Simulation summary

initially clean Si(100)-p(2×2) with buckled dimers after adsorption of 6.8 HBr molecules per nm², A = 1.18 nm² per surface cell by r2SCAN+rVV10 (remark: a rebuilt layer, which a real surface needn't reach) -> mean Bader charge before the modification (lifted surface Si bonded to 2 Br and 1 H of the added atoms) -0.35 e, mean Bader charge after the modification (lifted surface Si bonded to 2 Br and 1 H of the added atoms) 1.99 e, mean length of the intact back bonds to Si before the modification (lifted surface Si bonded to 2 Br and 1 H of the added atoms) 2.338 Å, mean length of the intact back bonds to Si after the modification (lifted surface Si bonded to 2 Br and 1 H of the added atoms) 2.369 Å
O-covered cubic TaN(100) at a coverage of 10.4 O atoms/nm², starting from the clean surface, A = 0.77 nm² per surface cell by r2SCAN+rVV10 (remark: a rebuilt layer, which a real surface needn't reach; r2SCAN+rVV10's magnetism here may be an artefact; the slab may be too thin; the starting surface has a lower form) -> average Bader charge before modification on lifted surface Ta bonded to 3 added O 1.90 e, average Bader charge after modification on lifted surface Ta bonded to 3 added O 2.79 e, mean bond length before surface treatment for the retained back bonds to nitrogen of a lifted surface tantalum atom binding 3 added O 2.222 Å, mean d(Ta–N) of intact back bonds after modification (lifted surface Ta bearing 3 added O) 2.198 Å
initially bare monoclinic ZrO2 (-111) surface at a HF coverage of 0.8 nm⁻², A = 1.33 nm² per surface cell by r2SCAN+rVV10 -> average Bader charge, before surface modification, on surface Zr atoms that receive 1 added F 2.65 e, ⟨q_Bader⟩ after modification, surface Zr coordinated by 1 added F 2.70 e, average initial length of the Zr–O back bonds left unbroken by the modification, for surface Zr atoms that bond to 1 added F 2.115 Å, avg. Zr-O back bond length, modified surface, intact bonds, surface Zr with 1 added F 2.180 Å
hydroxylated anatase TiO2(001) (4.7 terminal OH nm⁻²) after exchange of 4.7 OH nm⁻² for Cl, A = 1.28 nm² per surface cell by r2SCAN+rVV10 -> average Bader charge, before surface modification, on surface Ti atoms that receive 1 added Cl 2.31 e, ⟨q_Bader⟩ after modification, surface Ti coordinated by 1 added Cl 2.27 e, average initial length of the Ti–O back bonds left unbroken by the modification, for surface Ti atoms that bond to 1 added Cl 1.925 Å, avg. Ti-O back bond length, modified surface, intact bonds, surface Ti with 1 added Cl 1.932 Å
rearranged form of bare monoclinic HfO2(001), after replacing 2.8 O per nm² by S, A = 1.05 nm² per surface cell by r2SCAN+rVV10 -> average Bader charge, before surface modification, on surface Hf atoms that receive 1 added S 2.65 e, ⟨q_Bader⟩ after modification, surface Hf coordinated by 1 added S 2.57 e, average initial length of the Hf–O back bonds left unbroken by the modification, for surface Hf atoms that bond to 1 added S 2.098 Å, avg. Hf-O back bond length, modified surface, intact bonds, surface Hf with 1 added S 2.134 Å
β-Si3N4(10-10) slab with 6.8 HCl adsorbed per nm² of its initially bare face, A = 1.32 nm² per surface cell by r2SCAN+rVV10 (remark: a rebuilt layer, which a real surface needn't reach) -> average Bader charge before modification on lifted surface Si bonded to 3 added Cl 3.11 e, average Bader charge after modification on lifted surface Si bonded to 3 added Cl 3.06 e
initially bare RuAl(110), after adsorbing 4.0 Br per nm², 1.00 nm² cell by r2SCAN+rVV10 (remark: r2SCAN+rVV10's magnetism here may be an artefact) -> average Bader charge, before surface modification, on surface Al atoms that receive 1 added Br 1.72 e, ⟨q_Bader⟩ after modification, surface Al coordinated by 1 added Br 1.95 e, average initial length of the Al–Ru back bonds left unbroken by the modification, for surface Al atoms that bond to 1 added Br 2.574 Å, avg. Al-Ru back bond length, modified surface, intact bonds, surface Al with 1 added Br 2.590 Å
a rearranged form of amorphous InGaZnO4 with OH, after replacing 5.2 OH per nm² by Cl, 1.16 nm² cell by r2SCAN+rVV10 (remark: a rebuilt layer, which a real surface needn't reach; one patch of a glass that a learned potential made) -> average Bader charge, before surface modification, on surface Ga atoms that receive 1 added Cl 1.93 e, ⟨q_Bader⟩ after modification, surface Ga coordinated by 1 added Cl 1.86 e, average initial length of the Ga–O back bonds left unbroken by the modification, for surface Ga atoms that bond to 1 added Cl 1.861 Å, avg. Ga-O back bond length, modified surface, intact bonds, surface Ga with 1 added Cl 1.856 Å
initially clean Pt(110) after adsorption of 6.9 Cl atoms per nm², A = 0.87 nm² per surface cell by r2SCAN+rVV10 (remark: its electronic state is in doubt; r2SCAN+rVV10's magnetism here may be an artefact) -> average Bader charge, before surface modification, on surface Pt atoms that receive 1 added Cl -0.03 e, ⟨q_Bader⟩ after modification, surface Pt coordinated by 1 added Cl 0.17 e, avg. Pt-Pt back bond length, surface before modification, intact bonds, surface Pt with 1 added Cl 2.706 Å, dbb(Pt–Pt), mean over intact back bonds, after modification, surface Pt bonded to 1 added Cl 2.732 Å
initially bare α-Al2O3(0001), after adsorbing 7.3 HCl per nm², 1.37 nm² cell by r2SCAN+rVV10 (remark: a rebuilt layer, which a real surface needn't reach) -> average Bader charge, before surface modification, on surface Al atoms that receive 1 added Cl 2.55 e, ⟨q_Bader⟩ after modification, surface Al coordinated by 1 added Cl 2.56 e, average initial length of the Al–O back bonds left unbroken by the modification, for surface Al atoms that bond to 1 added Cl 1.687 Å, avg. Al-O back bond length, modified surface, intact bonds, surface Al with 1 added Cl 1.776 Å
Cl-substituted hydroxylated β-Ga2O3(010) (0.7 OH/nm² replaced, out of 5.8 terminal and 5.8 bridging OH/nm²), A = 1.37 nm² per surface cell by r2SCAN+rVV10 -> average Bader charge, before surface modification, on surface Ga atoms that receive 1 added Cl 2.00 e, ⟨q_Bader⟩ after modification, surface Ga coordinated by 1 added Cl 1.93 e, average initial length of the Ga–O back bonds left unbroken by the modification, for surface Ga atoms that bond to 1 added Cl 1.937 Å, avg. Ga-O back bond length, modified surface, intact bonds, surface Ga with 1 added Cl 1.936 Å
HBr-adsorbed α-quartz SiO2(0001) (2.8 molecules/nm², initially bare with Si–O–Si termination), A = 1.44 nm² per surface cell by r2SCAN+rVV10 (remark: a rebuilt layer, which a real surface needn't reach) -> average Bader charge, before surface modification, on surface O atoms that receive 1 added H -1.68 e, ⟨q_Bader⟩ after modification, surface O coordinated by 1 added H -1.49 e, average initial length of the O–Si back bonds left unbroken by the modification, for surface O atoms that bond to 1 added H 1.622 Å, avg. O-Si back bond length, modified surface, intact bonds, surface O with 1 added H 1.610 Å